DFT results

## Au2In6Sn in P-3m1, (10-10) slab, 12.1 Å film
HSE06 results
work function Φ: 4.0 eV

## Co4NiCu2 in R3m, (11-20) surface, 6.1 Å film
r²SCAN results
surface energy per unit area: 2.3 J m⁻²

## chalcopyrite cadmium tin arsenide, Pb atom occupying a Sn lattice site (Pb_{Sn}), 1 in 8
r²SCAN results
unit cell dimension a: 6.165 Å
unit-cell parameter c: 12.04 Å
average distance from the impurity site to the 4 nearest atoms: 2.710 Å
per-atom volume change ΔV/V0: 0.698 %

## AgInSbS4 in Imma
PET-OMat-S (machine-learned potential) results
volume per atom: 24 Å³/atom